{"compound": "reaction Mo(CH2CHCH2)Cp(CO)2(g) + 18 H2O(g) → Mo(s) + 10 CO2(g) + 23 H2(g)", "method": "ωB97M-V with measured sublimation enthalpies", "remark": "this method missed its lab check", "enthalpy of reaction at 298 K [eV]": 5.88}
{"compound": "reaction Ir(CH2CHCH2)3(g) → Ir(s) + 3 CH2CCH2(g) + 3/2 H2(g)", "method": "CCSD(T) with measured sublimation enthalpies", "enthalpy of reaction at 298 K [eV]": 3.56}